Computed values

A substitutional vanadium impurity at the Au site in cubic AuAl2 (space group Fm-3m) was studied in DFT (r2SCAN), where its Bader charge of V equals -0.55 e, its magnetic moment of V equals 2.85 μB, its relaxation volume equals 5.4 Å³ and its shortest V-Al distance equals 2.63 Å.